Ba₂InAuAs₂ in P6̄m2 by SevenNet-0 (machine-learned potential) -> lowest zone-center optical phonon frequency (negative if imaginary) -64.88 cm^-1
Ba2ScSbO6 in Fm-3m, +2.25% biaxial strain in the (001) plane, other dimensions held by PBEsol (remark: without LO-TO splitting) -> highest-frequency Γ mode without LO–TO splitting 695 cm^-1
α′-Ag3In in Pm-3m, +2.25% shear strain between [001] and [110] by HSE06 -> D(E) averaged from about 0.2 eV below to about 0.2 eV above EF 0.244 states/eV per atom, Fermi velocity averaged over the Fermi surface 14.19 10⁵ m/s, shearing stress 1.163 GPa
AgAlSe₂O₈ in C2/m by r2SCAN (remark: doubtful: two programs disagree under PBEsol) -> c lattice constant 7.238 Å
HgGaAlS3Se in P1, -3% biaxial strain in the (010) plane by r2SCAN -> strain energy per atom 11.05 meV atom⁻¹, average in-plane stress (tensile positive) -2.551 GPa
HfZnBi in I4/mmm, constrained to the TiZnBi lattice by HISS+SOC -> calculated electronic band gap 0.00 eV
D019 Zr₃Al by r2SCAN -> density 5.921 g/cm³, average distance from each atom to its closest neighbor 3.015 Å, unit-cell edge length a 6.203 Å, c lattice constant 5.062 Å, mean bond length between the Al site and its 12 nearest neighbours 3.084 Å; vs experiment: Zr3Al (Pm-3m): density 5.971 g/cm³ (X-ray density)
Ga₄AlP₄Sb in Imm2, -1% (001) biaxial strain by r2SCAN -> strain energy per atom 1.868 meV atom⁻¹, average in-plane stress (tensile positive) -1.388 GPa